## isolated neutral Mg–Ba diatomic system, lowest electronic state found, relative to the separated-atom limit
scalar-relativistic Hartree-Fock results
remark: not checked against measurements
pair potential V(r) at r = 3 Å: 0.824 eV
pair potential V(r) at r = 3.25 Å: 0.544 eV
pair potential V(r) at r = 3.5 Å: 0.405 eV

## alpha-Al2O3 in R-3c, Ru on Al's site, net spin 3 μB at charge +2 and 2 μB at charge +1
DD-r²SCAN results
configuration-coordinate difference ΔQ between the q = +2 and q = +1 equilibrium geometries: 0.96 amu^½ Å
maximum displacement of any atom between the q = +2 and q = +1 geometries: 0.09 Å